Computed values

With MS0, we obtain for CdSbP (C2) (remark: doubtful) a conduction-band effective mass of 0.21 m0.
Calculations on Tl₂PdHgCl₆ (C2/m, no. 12) with HLE17 (remark: doubtful) yield a conduction-band effective mass of 3.68 m0.
With mTASK, we obtain for ordered RbAgCd₀.₅Hg₀.₅Se₂ (C222, no. 21) a conduction-band effective mass of 0.32 m0.
With r2SCAN+D3(BJ), we obtain for HBiSe₂O₆ (Cmc2₁, no. 36) (remark: doubtful: this method may have relaxed the cell to another structure than the given one) a conduction-band effective mass of 2.03 m0.
Calculations on BiSbGe2O7 (C2) with DFT-PBEsol yield a conduction-band effective mass of 0.48 m0.
With DFT (r2SCAN), we obtain for ordered Mg₀.₄Cd₀.₂Zn₀.₄Se (Imm2, no. 44) a conduction-band effective mass of 0.16 m0.
Calculations on Ca2Al2SiGeO8F2 (C2) with hybrid DFT (HSE06) yield a conduction-band effective mass of 0.46 m0.
Calculations on Rb₂KCu₃As₂ (R-3m, no. 166) with DFT-PBEsol yield a conduction-band effective mass of 0.43 m0.
With DFT (LDA), we obtain for BaSb₂Ga₂O₇ (R32, no. 155) a conduction-band effective mass of 0.98 m0.
With DFT (LDA), we obtain for a 2D sheet of gallium monochloride (C2/m, no. 12) (2 layers) a conduction-band effective mass of 0.52 m0.
Calculations on ordered Mg₀.₂Zn₀.₈Se₀.₂Te₀.₅S₀.₃ (Pm, no. 6) with hybrid DFT (HSE06) yield a conduction-band effective mass of 0.17 m0.
With rev-vdW-DF2, we obtain for InAl3Ga2Se5S (Cm) (remark: doubtful) a conduction-band effective mass of 0.38 m0.
With hybrid DFT (HSE06), we obtain for ordered Al₀.₁In₀.₃Ga₀.₆P (P1, no. 1) (remark: doubtful) a conduction-band effective mass of 0.37 m0.
With WC, we obtain for Ag₂BiSbF₈ (I4/mmm, no. 139) a conduction-band effective mass of 0.47 m0.
Calculations on MgPb₃S₂Se₂ (R3m, no. 160) with DFT-PBEsol (remark: doubtful: the gap is so narrow that the bands may be inverted) yield a conduction-band effective mass of 0.24 m0.
Calculations on PbCd₃Se₄ (I-42m, no. 121) with DFT-PBEsol yield a conduction-band effective mass of 0.57 m0.